formula; case; theory; remark; result
the reaction CH3OH* → CH3O* + H* on Ru(10-15) precovered with 1.8 acac per nm²; 1.69 nm² cell, acac: acetylacetonate; RPBE//rev-vdW-DF2; the barrier may be too high, as the path starts above the reactants' lowest state; "activation barrier from the adsorbed reactant 0.90 eV; reverse activation barrier from the separately adsorbed products 1.41 eV"
elementary step SiHF2* + * → SiHF* + F* on Rh(100); -; optB88-vdW//rev-vdW-DF2; "the same calculation in rev-vdW-DF2 missed its lab check; only an estimate, as no saddle converged; a reactant or product has no intact minimum; further bonds break past the saddle"; activation barrier from the adsorbed reactant 0.24 eV
reaction Mo(cyclo[C(CH2)CHCHCHCHCH])(PhMe)* → Mo(PhMe)* + cyclo[C(CH2)CHCHCHCHCH]* on Mo(110) precovered with 9.1 O per nm²; surface cell area 1.75 nm²; rev-vdW-DF2; "this method missed its lab check on clean surfaces' barriers; the saddle has no imaginary mode on a rigid slab; the saddle is mainly another motion than the bond's breaking"; "activation barrier from the adsorbed reactant 0.39 eV; reverse activation barrier from the separately adsorbed products 1.25 eV"
surface reaction CH3OH* → CH2OH* + H* over Ir(111) at a Me-amd coverage of 2.5 per nm²; 1.61 nm² cell, Me-amd: N,N'-dimethylacetamidinate; r²SCAN+rVV10//rev-vdW-DF2; the same calculation in rev-vdW-DF2 missed its lab check on clean surfaces' barriers; "activation barrier from the adsorbed reactant 0.72 eV; reverse activation barrier from the separately adsorbed products 0.98 eV; energy of the transition state relative to the gas-phase reactant -0.04 eV"